- Ta3W2Mo2 intermetallic [P-1, triclinic], (0 1 0) face, 17.9 Å thick: DFT (PBEsol) (remark: doubtful: a label or description may not fit the structure that was computed) surface formation energy 3.53 J m-2
- CrIr4 [I4/m], (001) surface, 5.7 Å film: DFT (PBEsol) surface formation energy 3.40 J m-2
- CaY3 intermetallic [P-6m2, hexagonal], (11-20) face, 3.6 Å thick: PET-OMat-S (machine-learned potential) (remark: doubtful: the cells may differ in a second way, such as a distortion that only some of them made, so their differences needn't come from the stated change) surface formation energy 0.89 J m-2
- HfTiMoNi intermetallic [P4mm, tetragonal], (1 1 0) face, 4.5 Å thick: DFT (PBEsol) surface formation energy 2.18 J m-2